{"compound": "monoclinic HfO2", "space_group": "P2_1/c", "system": "Br incorporated on the O sublattice, charge +2, spin 1/2, on the O site with 3 Hf at a mean 2.08 Å, about C1 symmetry, nucleus: Br with 2 O at 2.34 to 2.55 Å and 4 Hf at 2.52 to 3.00 Å, part of the defect, 2.34 Å from the atom with the most spin", "method": "r2SCAN on HSE06 geometries", "remark": "this charge is never the stable one; the isotropic part lacks core polarization; in a test radical the isotropic part was over 25% off the all-electron value", "⁷⁹Br Fermi contact coupling [MHz]": 237, "anisotropic ⁷⁹Br hyperfine constant b (A∥ = a + 2b) [MHz]": 299}